DFT results

Within PW6B95-D3(BJ)//ωB97X-D3(BJ), the reactant complex of the gas-phase protolysis MoCp2Cl2 + N2H4 → Mo(NH2NH)CpCl2 + CpH (multiplicity: singlet) (remark: not checked against measurements) is found to have a relative enthalpy at 298 K (vs. separated reactants) of -34.1 kJ/mol.
the reactant complex of the gas-phase ligand exchange RhF6 + BCl3 → RhClF5 + BCl2F (quartet) was studied in ωB97M-V//ωB97X-D3(BJ) (remark: not checked against measurements), where its relative enthalpy at 298 K (vs. separated reactants) equals -126.2 kJ/mol.
Within PW6B95-D3(BJ)//ωB97X-D3(BJ), an intermediate of the gas-phase oxidative addition Ir(Me-amd)(CO) + CH4 → IrH(Me-amd)(CH3)(CO) (singlet, with both the old and the new bonds; Me-amd: N,N'-dimethylacetamidinate) (remark: not checked against measurements) is found to have a relative enthalpy at 298 K (vs. separated reactants) of -64.8 kJ/mol.
Within ωB97M-V//ωB97X-D3(BJ), the product complex of the gas-phase ligand exchange Co(Me-amd)2 + AlCl3 → Co(Me-amd)Cl + Al(Me-amd)Cl2 (quartet; Me-amd: N,N'-dimethylacetamidinate) (remark: not checked against measurements) is found to have a relative enthalpy at 298 K (vs. separated reactants) of -279.0 kJ/mol.
Within PBE0-D3(BJ)//ωB97X-D3(BJ), the pre-reactive complex for the silylation reaction MoI₄ + Si₂H₆ → Mo(SiH₃)I₃ + SiH₃I in the gas phase (multiplicity = 3) (remark: not checked against measurements) is found to have a relative enthalpy at 298 K (vs. separated reactants) of -13.3 kJ/mol.
Within ωB97M-V//ωB97X-D3(BJ), the reactant complex of the gas-phase protolysis HfCl4 + (CH3)2NNH2 → Hf(CH3N(CH3)NH)Cl3 + HCl (singlet) (remark: not checked against measurements) is found to have a relative enthalpy at 298 K (vs. separated reactants) of -110.6 kJ/mol.
the prereaction complex for gas-phase formation of Ta(CH₃O)₃Cl₂ and HCl from Ta(CH₃O)₂Cl₃ and CH₃OH by protonolysis (multiplicity: singlet) was studied in r2SCAN-D4//ωB97X-D3(BJ) (remark: not checked against measurements), where its relative enthalpy at 298 K (vs. separated reactants) equals -80.2 kJ/mol.
the reactant complex of the gas-phase reaction Hf(CH3)2Cp2 + Si(OH)(OSiH3)3 → Hf(CH3)2Cp(OH) + Si(OSiH3)3(cyclo[CHCHCHCHCH]) (singlet; second reactant: a molecular model of a lone silanol; surface modeled: silica) was studied in PBE0-D3(BJ)//ωB97X-D3(BJ) (remark: not checked against measurements), where its relative enthalpy at 298 K (vs. separated reactants) equals -33.0 kJ/mol.
the product complex of the gas-phase ligand exchange Sc(MeCp)3 + AlCl3 → Sc(MeCp)2Cl + Al(MeCp)Cl2 (multiplicity: singlet) was studied in PW6B95-D3(BJ)//ωB97X-D3(BJ) (remark: not checked against measurements), where its relative enthalpy at 298 K (vs. separated reactants) equals -187.5 kJ/mol.
the gas-phase InH₂F + AlH₃ ligand-exchange product complex before dissociation into InH₃ and AlH₂F (multiplicity: singlet) was studied in PW6B95-D3(BJ)//ωB97X-D3(BJ) (remark: not checked against measurements), where its relative enthalpy at 298 K (vs. separated reactants) equals -216.6 kJ/mol.
Within PBE0-D3(BJ)//ωB97X-D3(BJ), the encounter complex for gas-phase conversion of ScBr₃ and BCl₃ into ScBr₂Cl and BBrCl₂ by ligand exchange (multiplicity: singlet) (remark: not checked against measurements) is found to have a relative enthalpy at 298 K (vs. separated reactants) of -54.1 kJ/mol.
Within r2SCAN-D4//ωB97X-D3(BJ), the gas-phase Ga(C₂H₅)F₂ + Zn(C₂H₅)₂ ligand-exchange product complex before dissociation into Ga(C₂H₅)₂F and Zn(C₂H₅)F (multiplicity: singlet) (remark: not checked against measurements) is found to have a relative enthalpy at 298 K (vs. separated reactants) of -171.1 kJ/mol.